Relaxed structures from a DFT study of Cd on Zr's site in HfZrO4 (P21)

They can include metastable forms and reference structures, such as a clean host or a free molecule. Learned potentials proposed many of the starting structures, and made any amorphous part.

A periodic cell (CdHf32O128Zr31, charge -2), relaxed in r2SCAN:
192
Lattice="10.1016 -10.1551 -0.0009 -10.1016 -10.1551 0.0009 -10.097 0 -10.5312" pbc="T T T"
Hf -13.959 -15.24 -10.351
Hf -13.985 -10.146 -10.35
Hf -8.923 -10.137 -10.358
Hf -3.867 -10.146 -10.355
Hf -13.974 -5.066 -10.352
Hf -8.914 -5.068 -10.355
Hf -8.923 -15.235 -10.341
Hf -19.036 -10.16 -10.341
O -7.815 -16.912 -9.909
O -2.881 -6.911 -9.851
O -7.933 -1.895 -9.878
O -2.852 -11.957 -9.838
O -12.943 -11.949 -9.829
O -7.888 -11.922 -9.834
O -12.931 -6.865 -9.82
O -7.895 -6.878 -9.83
O -0.266 -8.952 -9.374
O -10.279 -13.914 -9.32
O -5.228 -13.946 -9.345
O -15.352 -8.872 -9.317
O -10.294 -8.867 -9.32
O -5.254 -8.882 -9.331
O -10.293 -3.815 -9.329
O -5.236 -3.809 -9.332
O -10.387 -16.428 -9.243
O -5.183 -16.48 -9.117
O -0.194 -11.452 -9.126
O -15.329 -11.429 -9.126
O -10.279 -11.393 -9.128
O -5.229 -11.417 -9.119
O -10.27 -6.338 -9.12
O -5.234 -6.343 -9.123
O -7.937 -19.866 -8.619
O -12.982 -14.536 -8.603
O -7.924 -14.47 -8.613
O -2.881 -14.515 -8.602
O -2.906 -9.466 -8.594
O -12.994 -9.444 -8.604
O -7.943 -9.439 -8.603
O -7.943 -4.391 -8.595
Zr -13.956 -12.696 -8.061
Zr -8.916 -12.665 -8.066
Zr -3.862 -12.678 -8.059
Zr -8.91 -7.598 -8.058
Zr -3.858 -7.615 -8.065
Zr -8.904 -2.521 -8.07
Cd -8.862 -17.792 -8.044
Zr -13.965 -7.595 -8.045
Zr -11.242 -15.252 -7.739
Zr -6.249 -15.241 -7.719
Zr -16.339 -10.158 -7.715
Zr -11.283 -10.131 -7.726
Zr -6.231 -10.141 -7.73
Zr -1.148 -10.115 -7.728
Zr -11.276 -5.063 -7.731
Zr -6.223 -5.064 -7.729
O -12.256 -11.969 -7.19
O -7.207 -11.965 -7.179
O -2.151 -11.983 -7.187
O -12.231 -6.914 -7.191
O -7.197 -6.91 -7.188
O -2.168 -6.919 -7.193
O -7.174 -1.885 -7.193
O -7.077 -16.996 -7.125
O -4.868 -13.95 -6.665
O -9.91 -13.932 -6.673
O -9.912 -8.871 -6.664
O -4.882 -8.875 -6.665
O -9.91 -3.804 -6.671
O -4.864 -3.805 -6.668
O -14.95 -8.875 -6.648
O 0.137 -8.917 -6.565
O -14.942 -11.425 -6.454
O -9.908 -11.402 -6.461
O -4.853 -11.411 -6.459
O 0.214 -11.43 -6.47
O -9.892 -6.335 -6.464
O -4.852 -6.338 -6.46
O -4.77 -16.487 -6.45
O 0.085 -6.262 -6.358
O -7.258 -14.46 -5.95
O -2.188 -14.487 -5.962
O -12.296 -9.405 -5.958
O -7.254 -9.404 -5.961
O -2.234 -9.409 -5.969
O 2.868 -9.42 -5.951
O -7.237 -4.35 -5.954
O -2.213 -4.305 -5.971
Hf -6.216 -17.751 -5.446
Hf -11.273 -12.689 -5.441
Hf -6.222 -12.685 -5.434
Hf -1.168 -12.68 -5.444
Hf -11.267 -7.602 -5.431
Hf -6.218 -7.604 -5.429
Hf -1.166 -7.615 -5.426
Hf -6.222 -2.536 -5.429
Hf -8.932 -15.228 -5.092
Hf -3.866 -15.214 -5.09
Hf -13.98 -10.142 -5.09
Hf -8.927 -10.147 -5.089
Hf -3.88 -10.147 -5.092
Hf 1.157 -10.119 -5.105
Hf -8.925 -5.065 -5.095
Hf -3.864 -5.07 -5.098
O -2.83 -17.018 -4.55
O -2.849 -11.951 -4.564
O 2.201 -11.952 -4.572
O -7.899 -11.945 -4.561
O -7.902 -6.871 -4.575
O -2.849 -6.863 -4.554
O 2.2 -6.872 -4.552
O -2.842 -1.789 -4.561
O -5.242 -13.947 -4.061
O -0.191 -13.946 -4.07
O -10.291 -8.872 -4.065
O -5.248 -8.872 -4.059
O 4.868 -8.876 -4.051
O -5.236 -3.799 -4.065
O -0.194 -3.797 -4.065
O -0.211 -8.867 -4.018
O -5.219 -16.49 -3.858
O -0.176 -16.488 -3.873
O -10.281 -11.414 -3.859
O -5.233 -11.413 -3.852
O -0.182 -11.408 -3.865
O 4.873 -11.414 -3.859
O -5.229 -6.332 -3.863
O -0.17 -6.338 -3.808
O -2.883 -19.594 -3.346
O -7.942 -14.514 -3.324
O -2.883 -14.512 -3.335
O 2.16 -14.517 -3.348
O -7.943 -9.449 -3.34
O -2.898 -9.444 -3.334
O 2.154 -9.441 -3.34
O -2.888 -4.364 -3.337
Zr -3.856 -17.758 -2.788
Zr -8.917 -12.675 -2.793
Zr -3.864 -12.675 -2.793
Zr 1.19 -12.673 -2.802
Zr -8.911 -7.596 -2.794
Zr -3.869 -7.596 -2.796
Zr 1.188 -7.601 -2.783
Zr -3.862 -2.52 -2.796
Zr -6.23 -15.22 -2.47
Zr -1.17 -15.219 -2.465
Zr -11.283 -10.137 -2.456
Zr -6.236 -10.134 -2.452
Zr -1.182 -10.131 -2.458
Zr 3.871 -10.131 -2.472
Zr -6.234 -5.057 -2.463
Zr -1.18 -5.062 -2.458
O -7.173 -6.918 -1.965
O -2.149 -17.049 -1.915
O -7.199 -11.984 -1.926
O -2.155 -11.977 -1.921
O 2.895 -11.967 -1.929
O -2.158 -6.906 -1.912
O 2.902 -6.903 -1.918
O -2.155 -1.833 -1.92
O -4.864 -13.958 -1.404
O 0.175 -13.945 -1.409
O -9.923 -8.87 -1.408
O -4.857 -8.882 -1.4
O 0.184 -8.875 -1.383
O 5.23 -8.873 -1.399
O -4.86 -3.796 -1.407
O 0.189 -3.801 -1.399
O -4.851 -16.489 -1.199
O 0.232 -16.488 -1.242
O -9.91 -11.419 -1.2
O -4.853 -11.415 -1.194
O 0.199 -11.409 -1.198
O 5.245 -11.411 -1.196
O -4.848 -6.331 -1.195
O 0.197 -6.336 -1.177
O -2.197 -14.485 -0.695
O 2.841 -14.454 -0.726
O -7.262 -9.394 -0.698
O -2.203 -9.411 -0.688
O 2.848 -9.399 -0.701
O 7.882 -9.415 -0.719
O 2.869 -4.354 -0.695
O -2.193 -4.335 -0.69
Hf -1.142 -17.75 -0.15
Hf -6.22 -12.7 -0.168
Hf -1.166 -12.686 -0.166
Hf 3.876 -12.689 -0.171
Hf -6.226 -7.597 -0.16
Hf -1.172 -7.607 -0.16
Hf 3.886 -7.605 -0.168
Hf -1.169 -2.533 -0.161

A periodic cell (CdHf32O128Zr31), relaxed in r2SCAN:
192
Lattice="10.1016 -10.1551 -0.0009 -10.1016 -10.1551 0.0009 -10.097 0 -10.5312" pbc="T T T"
Hf -13.943 -15.268 -10.365
Hf -8.934 -15.232 -10.353
Hf -8.929 -10.13 -10.369
Hf -3.876 -10.146 -10.368
Hf -13.986 -5.068 -10.36
Hf -8.921 -5.058 -10.362
Hf -13.972 -10.135 -10.344
O -7.856 -16.945 -9.893
O -2.906 -6.925 -9.865
O -2.878 -11.964 -9.846
O -12.935 -11.946 -9.844
O -7.889 -11.912 -9.839
O -12.947 -6.879 -9.824
O -7.889 -6.84 -9.83
O -7.831 -1.569 -9.759
O -0.155 -8.896 -9.373
O -5.205 -3.83 -9.353
O -10.428 -16.408 -9.267
O -10.277 -13.901 -9.327
O -5.235 -13.945 -9.347
O -15.433 -8.907 -9.27
O -10.304 -8.856 -9.334
O -5.255 -8.883 -9.341
O -10.272 -3.784 -9.323
O -0.218 -11.435 -9.195
O -5.199 -16.486 -9.133
O -15.299 -11.473 -9.145
O -10.278 -11.382 -9.138
O -5.235 -11.413 -9.122
O -10.274 -6.32 -9.129
O -5.241 -6.344 -9.124
O -18.008 -10.543 -8.844
O -12.974 -14.552 -8.618
O -7.937 -14.48 -8.62
O -2.885 -14.517 -8.611
O -13.022 -9.445 -8.603
O -7.942 -9.42 -8.623
O -2.889 -9.45 -8.618
O -7.921 -4.296 -8.632
Zr -13.907 -12.745 -8.072
Zr -8.92 -12.659 -8.076
Zr -3.875 -12.679 -8.066
Zr -13.973 -7.585 -8.055
Zr -8.916 -7.591 -8.066
Zr -3.875 -7.611 -8.062
Cd -8.913 -17.708 -8.019
Zr -8.95 -2.501 -8.007
Zr -11.24 -15.242 -7.736
Zr -6.257 -15.23 -7.731
Zr -11.28 -10.124 -7.736
Zr -6.242 -10.139 -7.739
Zr -1.175 -10.127 -7.746
Zr -11.286 -5.062 -7.742
Zr -6.236 -5.053 -7.738
Zr -16.181 -10.255 -7.639
O -7.083 -17.011 -7.156
O -12.245 -11.97 -7.201
O -7.213 -11.961 -7.179
O -2.142 -11.989 -7.204
O -12.246 -6.908 -7.2
O -7.211 -6.892 -7.195
O -2.176 -6.915 -7.202
O -7.118 -1.995 -7.18
O -4.87 -13.953 -6.669
O -9.907 -13.929 -6.674
O -9.917 -8.864 -6.68
O -4.887 -8.877 -6.668
O -9.909 -3.794 -6.671
O -4.86 -3.813 -6.672
O -14.921 -8.885 -6.62
O 0.139 -8.926 -6.613
O -4.788 -16.493 -6.458
O -14.921 -11.428 -6.464
O -9.906 -11.395 -6.47
O -4.855 -11.412 -6.463
O 0.213 -11.432 -6.485
O -9.905 -6.326 -6.474
O -4.855 -6.341 -6.468
O 0.078 -6.264 -6.365
O 2.81 -9.44 -6.143
O -7.26 -14.463 -5.957
O -2.191 -14.483 -5.969
O -12.29 -9.409 -5.962
O -7.262 -9.396 -5.966
O -2.237 -9.42 -5.978
O -2.222 -4.292 -5.982
O -7.236 -4.39 -5.943
Hf -6.221 -17.744 -5.468
Hf -11.27 -12.685 -5.447
Hf -6.226 -12.684 -5.442
Hf -1.183 -12.682 -5.443
Hf -11.275 -7.598 -5.443
Hf -6.224 -7.597 -5.44
Hf -1.185 -7.621 -5.439
Hf -6.236 -2.579 -5.411
Hf -8.938 -15.226 -5.1
Hf -3.874 -15.212 -5.102
Hf -13.963 -10.131 -5.073
Hf -8.931 -10.14 -5.101
Hf -3.9 -10.135 -5.097
Hf 1.144 -10.12 -5.111
Hf -8.935 -5.072 -5.095
Hf -3.865 -5.079 -5.103
O -2.846 -17.018 -4.56
O -2.861 -11.945 -4.582
O 2.197 -11.945 -4.588
O -7.914 -6.875 -4.576
O -2.856 -6.871 -4.557
O 2.196 -6.875 -4.575
O -2.832 -1.765 -4.557
O -7.89 -11.938 -4.542
O -5.246 -13.943 -4.065
O -0.198 -13.942 -4.076
O -10.302 -8.873 -4.089
O -5.267 -8.868 -4.056
O 4.836 -8.879 -4.067
O -5.232 -3.816 -4.061
O -0.194 -3.794 -4.069
O -0.216 -8.868 -4.041
O -5.244 -16.479 -3.876
O -0.191 -16.484 -3.882
O -10.281 -11.418 -3.873
O -0.188 -11.399 -3.889
O 4.871 -11.421 -3.873
O -5.235 -6.34 -3.868
O -5.25 -11.406 -3.845
O -0.17 -6.337 -3.814
O 2.156 -14.509 -3.355
O 2.174 -9.424 -3.407
O -2.914 -19.567 -3.347
O -7.944 -14.508 -3.332
O -2.892 -14.506 -3.35
O -7.958 -9.45 -3.329
O -2.913 -9.447 -3.337
O -2.884 -4.363 -3.346
Zr -3.886 -17.729 -2.802
Zr -8.915 -12.683 -2.814
Zr -3.844 -12.662 -2.829
Zr 1.182 -12.668 -2.812
Zr -8.912 -7.578 -2.82
Zr -3.881 -7.6 -2.793
Zr 1.184 -7.596 -2.798
Zr -3.877 -2.532 -2.803
Zr -6.243 -15.21 -2.478
Zr -1.177 -15.206 -2.474
Zr -11.336 -10.151 -2.518
Zr -1.189 -10.128 -2.47
Zr 3.868 -10.132 -2.479
Zr -6.239 -5.061 -2.465
Zr -1.181 -5.064 -2.465
Zr -6.254 -10.126 -2.449
O -7.187 -6.906 -1.96
O -2.181 -17.026 -1.914
O -2.143 -11.98 -1.942
O 2.888 -11.965 -1.94
O -2.166 -6.905 -1.92
O 2.883 -6.866 -1.918
O -2.174 -1.834 -1.929
O -7.239 -11.948 -1.83
O -9.99 -8.853 -1.473
O -4.859 -13.935 -1.41
O 0.174 -13.942 -1.417
O -4.892 -8.885 -1.374
O 0.176 -8.869 -1.405
O 5.23 -8.862 -1.411
O -4.865 -3.797 -1.407
O 0.182 -3.791 -1.399
O 0.216 -16.489 -1.258
O -4.876 -16.473 -1.212
O -9.938 -11.426 -1.247
O -4.821 -11.409 -1.214
O 0.201 -11.401 -1.214
O 5.235 -11.405 -1.207
O -4.854 -6.331 -1.203
O 0.194 -6.33 -1.185
O -2.198 -14.48 -0.704
O 2.839 -14.459 -0.725
O -2.211 -9.406 -0.697
O 2.831 -9.378 -0.733
O 7.903 -9.436 -0.71
O -7.334 -9.346 -0.676
O -2.197 -4.345 -0.688
O 2.844 -4.257 -0.693
Hf -1.176 -17.724 -0.172
Hf -6.08 -12.716 -0.213
Hf -1.156 -12.678 -0.179
Hf 3.869 -12.685 -0.176
Hf -6.243 -7.583 -0.158
Hf -1.177 -7.596 -0.173
Hf 3.876 -7.602 -0.169
Hf -1.207 -2.544 -0.165
Hf -9.103 -10.08 -0.014

A periodic cell (CdHf32O128Zr31, charge +2, atomic moments summing to 1.8 μB), relaxed in r2SCAN with forces of up to 0.27 eV/Å left:
192
Lattice="10.1016 -10.1551 -0.0009 -10.1016 -10.1551 0.0009 -10.097 0 -10.5312" pbc="T T T"
Hf -19.117 -10.232 -10.507
Hf -13.961 -15.247 -10.364
Hf -8.989 -15.142 -10.424
Hf -13.894 -10.209 -10.36
Hf -8.909 -10.14 -10.356
Hf -3.859 -10.142 -10.353
Hf -13.959 -5.078 -10.357
Hf -8.917 -5.074 -10.359
O -7.868 -16.883 -10.167
O -2.886 -6.934 -9.874
O -12.912 -11.97 -9.814
O -2.842 -11.96 -9.826
O -7.882 -11.942 -9.82
O -12.937 -6.872 -9.816
O -7.874 -6.849 -9.817
O -7.816 -1.607 -9.709
O -10.181 -19.113 -9.386
O -10.432 -16.38 -9.313
O -10.283 -13.887 -9.317
O -5.245 -13.95 -9.325
O -15.211 -8.943 -9.322
O -10.265 -8.862 -9.329
O -5.235 -8.885 -9.323
O -10.274 -3.802 -9.325
O -5.222 -3.817 -9.336
O -5.22 -16.506 -9.107
O -15.262 -11.461 -9.079
O -10.254 -11.388 -9.127
O -5.207 -11.414 -9.114
O -0.159 -11.441 -9.14
O -10.272 -6.333 -9.114
O -5.224 -6.348 -9.114
O -12.984 -14.561 -8.611
O -7.944 -14.59 -8.632
O -2.886 -14.515 -8.607
O -12.933 -9.44 -8.595
O -7.922 -9.439 -8.601
O -2.855 -9.449 -8.612
O -7.908 -4.318 -8.621
O -6.984 -18.341 -8.298
Cd -9.179 -17.657 -8.069
Zr -8.908 -12.673 -8.062
Zr -3.835 -12.657 -8.056
Zr -13.907 -7.619 -8.057
Zr -8.9 -7.598 -8.056
Zr -3.848 -7.614 -8.063
Zr -13.907 -12.746 -8.043
Zr -8.907 -2.533 -8.04
Zr -6.167 -15.118 -7.79
Zr -11.265 -15.219 -7.726
Zr -1.161 -10.151 -7.712
Zr -11.233 -10.138 -7.723
Zr -6.22 -10.149 -7.727
Zr -11.271 -5.056 -7.726
Zr -6.218 -5.071 -7.73
Zr -16.155 -10.232 -7.63
O -7.07 -17.321 -7.36
O -12.226 -11.977 -7.185
O -7.173 -12.028 -7.194
O -2.135 -11.981 -7.178
O -12.26 -6.887 -7.166
O -7.208 -6.889 -7.158
O -2.135 -6.922 -7.207
O -7.19 -1.784 -7.155
O -9.899 -13.94 -6.667
O -4.835 -13.949 -6.672
O -9.893 -8.869 -6.659
O -4.866 -8.88 -6.665
O -9.918 -3.812 -6.661
O -4.878 -3.8 -6.658
O -14.889 -8.893 -6.61
O 0.169 -8.946 -6.595
O -4.964 -16.506 -6.462
O 0.221 -11.451 -6.464
O -9.864 -11.409 -6.462
O -9.891 -6.339 -6.466
O -14.913 -11.42 -6.444
O -4.848 -11.421 -6.439
O -4.842 -6.338 -6.448
O 0.1 -6.268 -6.369
O -7.233 -14.553 -6.022
O -2.202 -14.493 -5.957
O 2.888 -9.463 -6.006
O -2.219 -9.416 -5.962
O -7.261 -4.313 -5.967
O -2.225 -4.292 -5.982
O -12.257 -9.421 -5.946
O -7.239 -9.42 -5.947
Hf -11.25 -12.686 -5.44
Hf -6.211 -12.702 -5.431
Hf -1.17 -12.695 -5.422
Hf -11.259 -7.606 -5.43
Hf -6.206 -7.614 -5.428
Hf -1.176 -7.63 -5.415
Hf -6.227 -2.549 -5.405
Hf -6.17 -17.844 -5.323
Hf -8.926 -15.217 -5.098
Hf -3.878 -15.245 -5.096
Hf -13.908 -10.158 -5.057
Hf -8.905 -10.152 -5.081
Hf -3.875 -10.15 -5.08
Hf 1.171 -10.142 -5.104
Hf -8.924 -5.07 -5.093
Hf -3.865 -5.074 -5.084
O 2.224 -6.884 -4.673
O -2.873 -17.048 -4.58
O -7.877 -11.965 -4.555
O -2.849 -11.956 -4.554
O 2.21 -11.957 -4.55
O -2.84 -6.858 -4.551
O -7.885 -6.873 -4.512
O -2.813 -1.78 -4.543
O -5.245 -13.971 -4.074
O -0.188 -13.956 -4.06
O -10.279 -8.878 -4.069
O -5.242 -8.883 -4.054
O -0.196 -3.807 -4.068
O -0.19 -8.879 -4.034
O 4.888 -8.9 -4.026
O -5.246 -3.811 -4.047
O -0.21 -16.496 -3.897
O -10.257 -11.427 -3.863
O -0.169 -11.415 -3.865
O 4.889 -11.425 -3.857
O -5.231 -16.514 -3.838
O -5.242 -11.424 -3.82
O -5.243 -6.35 -3.832
O -0.135 -6.346 -3.821
O -7.924 -14.52 -3.355
O 2.207 -9.406 -3.387
O -2.88 -19.582 -3.329
O -2.912 -14.539 -3.349
O 2.165 -14.528 -3.342
O -7.932 -9.447 -3.288
O -2.887 -9.439 -3.33
O -2.888 -4.37 -3.334
Zr -3.859 -17.745 -2.765
Zr -8.905 -12.712 -2.81
Zr -3.86 -12.689 -2.788
Zr 1.204 -12.673 -2.804
Zr -8.964 -7.6 -2.821
Zr -3.86 -7.607 -2.792
Zr 1.197 -7.61 -2.788
Zr -3.864 -2.536 -2.789
Zr -6.226 -15.211 -2.451
Zr -1.188 -15.21 -2.483
Zr -11.306 -10.17 -2.492
Zr -1.164 -10.132 -2.472
Zr -1.173 -5.084 -2.473
Zr -6.229 -10.156 -2.438
Zr 3.882 -10.144 -2.449
Zr -6.223 -5.044 -2.444
O -2.151 -17.052 -1.925
O -2.167 -11.959 -1.913
O 2.901 -11.948 -1.92
O -2.151 -6.911 -1.909
O 2.897 -6.887 -1.927
O -2.162 -1.846 -1.918
O -7.262 -11.93 -1.843
O -7.228 -6.921 -1.839
O -9.937 -8.901 -1.45
O -4.876 -13.949 -1.396
O 0.164 -13.937 -1.414
O -4.885 -8.885 -1.392
O 0.205 -8.871 -1.4
O 5.252 -8.874 -1.388
O -4.857 -3.803 -1.385
O 0.179 -3.817 -1.408
O 0.199 -16.482 -1.282
O -4.862 -16.486 -1.195
O -9.937 -11.465 -1.229
O -4.864 -11.426 -1.163
O 0.211 -11.407 -1.204
O 5.259 -11.412 -1.193
O -4.845 -6.344 -1.183
O 0.205 -6.343 -1.18
O -2.201 -14.476 -0.71
O 2.826 -14.406 -0.742
O -2.174 -9.408 -0.694
O 2.859 -9.395 -0.705
O 7.925 -9.437 -0.701
O -2.196 -4.352 -0.69
O 2.833 -4.279 -0.7
O -7.266 -9.391 -0.504
Hf -1.17 -17.76 -0.195
Hf -1.155 -12.669 -0.182
Hf 3.877 -12.667 -0.179
Hf -1.15 -7.604 -0.161
Hf 3.89 -7.612 -0.154
Hf -1.203 -2.576 -0.163
Hf -6.214 -12.679 -0.126
Hf -6.132 -7.657 -0.113

A periodic cell (CdHf32O128Zr31, charge -1, atomic moments summing to 0.9 μB), relaxed in r2SCAN:
192
Lattice="10.1016 -10.1551 -0.0009 -10.1016 -10.1551 0.0009 -10.097 0 -10.5312" pbc="T T T"
Hf -13.965 -15.24 -10.356
Hf -8.955 -15.214 -10.358
Hf -19.017 -10.174 -10.36
Hf -13.978 -10.156 -10.354
Hf -8.925 -10.139 -10.361
Hf -3.869 -10.149 -10.357
Hf -13.97 -5.066 -10.358
Hf -8.919 -5.066 -10.355
O -7.853 -16.959 -9.918
O -2.884 -6.908 -9.854
O -7.941 -1.911 -9.894
O -12.946 -11.95 -9.832
O -2.855 -11.96 -9.84
O -7.894 -11.931 -9.836
O -12.941 -6.87 -9.826
O -7.898 -6.879 -9.834
O -0.232 -8.917 -9.354
O -10.388 -16.423 -9.254
O -10.284 -13.91 -9.326
O -5.238 -13.95 -9.341
O -15.351 -8.88 -9.318
O -10.295 -8.867 -9.326
O -5.252 -8.884 -9.333
O -10.299 -3.806 -9.329
O -5.238 -3.812 -9.336
O -5.204 -16.486 -9.134
O -15.33 -11.436 -9.132
O -10.281 -11.394 -9.132
O -5.229 -11.418 -9.124
O -0.203 -11.434 -9.142
O -10.278 -6.337 -9.123
O -5.238 -6.345 -9.126
O -7.935 -19.897 -8.624
O -12.984 -14.537 -8.609
O -7.939 -14.496 -8.62
O -2.888 -14.519 -8.606
O -2.902 -9.463 -8.598
O -12.995 -9.444 -8.606
O -7.945 -9.442 -8.606
O -7.949 -4.391 -8.595
Cd -8.849 -17.824 -8.081
Zr -13.957 -12.702 -8.062
Zr -8.921 -12.663 -8.068
Zr -3.858 -12.675 -8.064
Zr -13.971 -7.603 -8.053
Zr -8.913 -7.597 -8.063
Zr -3.863 -7.612 -8.067
Zr -8.905 -2.512 -8.08
Zr -11.247 -15.251 -7.74
Zr -6.242 -15.208 -7.744
Zr -16.328 -10.173 -7.715
Zr -11.283 -10.132 -7.729
Zr -6.232 -10.142 -7.733
Zr -1.161 -10.12 -7.727
Zr -11.276 -5.057 -7.733
Zr -6.23 -5.067 -7.731
O -7.069 -17.046 -7.19
O -12.257 -11.971 -7.194
O -7.204 -11.977 -7.189
O -2.15 -11.98 -7.191
O -12.253 -6.905 -7.188
O -7.203 -6.912 -7.185
O -2.166 -6.919 -7.197
O -7.172 -1.898 -7.196
O -4.866 -13.954 -6.673
O -9.911 -13.933 -6.677
O -9.916 -8.869 -6.666
O -4.875 -8.88 -6.666
O -9.91 -3.797 -6.673
O -4.866 -3.81 -6.668
O -14.945 -8.881 -6.646
O 0.152 -8.896 -6.589
O -4.83 -16.494 -6.459
O -14.943 -11.429 -6.455
O -9.906 -11.402 -6.467
O -4.853 -11.416 -6.463
O 0.212 -11.42 -6.475
O -9.901 -6.334 -6.467
O -4.853 -6.342 -6.46
O 0.1 -6.267 -6.377
O -7.255 -14.478 -5.969
O -2.195 -14.484 -5.966
O -12.294 -9.409 -5.957
O -7.252 -9.409 -5.963
O -2.214 -9.411 -5.967
O 2.866 -9.426 -5.957
O -7.238 -4.356 -5.951
O -2.213 -4.309 -5.973
Hf -6.221 -17.776 -5.429
Hf -11.276 -12.688 -5.445
Hf -6.225 -12.688 -5.44
Hf -1.166 -12.68 -5.446
Hf -11.272 -7.605 -5.436
Hf -6.22 -7.608 -5.432
Hf -1.165 -7.6 -5.43
Hf -6.221 -2.543 -5.43
Hf -8.938 -15.223 -5.099
Hf -3.873 -15.22 -5.096
Hf -13.975 -10.149 -5.092
Hf -8.927 -10.147 -5.093
Hf -3.877 -10.15 -5.096
Hf 1.165 -10.128 -5.1
Hf -8.927 -5.067 -5.099
Hf -3.868 -5.069 -5.101
O -2.846 -17.022 -4.564
O -2.847 -11.951 -4.568
O 2.202 -11.953 -4.574
O -7.9 -11.948 -4.57
O -7.901 -6.872 -4.562
O -2.851 -6.862 -4.559
O 2.195 -6.879 -4.576
O -2.843 -1.792 -4.562
O -5.244 -13.952 -4.071
O -0.194 -13.948 -4.07
O -10.294 -8.871 -4.064
O -5.247 -8.876 -4.063
O 4.863 -8.88 -4.054
O -5.239 -3.802 -4.063
O -0.197 -3.795 -4.068
O -0.206 -8.869 -4.036
O -5.226 -16.496 -3.863
O -0.186 -16.49 -3.878
O -10.281 -11.413 -3.864
O -5.232 -11.416 -3.862
O -0.181 -11.409 -3.869
O 4.873 -11.417 -3.859
O -5.237 -6.338 -3.858
O -0.171 -6.337 -3.821
O -2.887 -19.595 -3.339
O -7.943 -14.519 -3.335
O -2.892 -14.518 -3.345
O 2.156 -14.519 -3.344
O -7.944 -9.447 -3.34
O -2.897 -9.445 -3.34
O 2.157 -9.442 -3.344
O -2.89 -4.365 -3.339
Zr -3.862 -17.756 -2.792
Zr -8.917 -12.679 -2.8
Zr -3.866 -12.677 -2.8
Zr 1.188 -12.672 -2.806
Zr -8.923 -7.599 -2.801
Zr -3.863 -7.598 -2.804
Zr 1.185 -7.601 -2.789
Zr -3.862 -2.522 -2.797
Zr -6.233 -15.223 -2.473
Zr -1.178 -15.214 -2.474
Zr -11.28 -10.138 -2.459
Zr -6.234 -10.141 -2.463
Zr -1.182 -10.132 -2.465
Zr 3.87 -10.138 -2.468
Zr -6.234 -5.053 -2.464
Zr -1.18 -5.063 -2.463
O -2.152 -17.049 -1.924
O -7.198 -11.987 -1.934
O -2.156 -11.979 -1.927
O 2.895 -11.976 -1.929
O -7.194 -6.911 -1.926
O -2.156 -6.907 -1.917
O 2.901 -6.911 -1.928
O -2.156 -1.827 -1.921
O -4.866 -13.959 -1.41
O 0.173 -13.944 -1.409
O -9.92 -8.87 -1.403
O -4.858 -8.88 -1.401
O 0.183 -8.874 -1.392
O 5.236 -8.877 -1.4
O -4.866 -3.797 -1.405
O 0.187 -3.801 -1.402
O -4.854 -16.493 -1.203
O 0.223 -16.484 -1.25
O -9.908 -11.42 -1.212
O -4.851 -11.416 -1.202
O 0.197 -11.409 -1.203
O 5.243 -11.414 -1.197
O -4.844 -6.333 -1.204
O 0.197 -6.336 -1.183
O -2.2 -14.485 -0.702
O 2.839 -14.469 -0.715
O -7.248 -9.406 -0.699
O -2.202 -9.414 -0.693
O 2.85 -9.405 -0.702
O 7.903 -9.416 -0.698
O 2.865 -4.361 -0.701
O -2.196 -4.334 -0.696
Hf -1.154 -17.735 -0.165
Hf -6.218 -12.707 -0.176
Hf -1.173 -12.68 -0.173
Hf 3.873 -12.687 -0.172
Hf -6.188 -7.614 -0.171
Hf -1.173 -7.607 -0.164
Hf 3.882 -7.607 -0.169
Hf -1.17 -2.531 -0.167
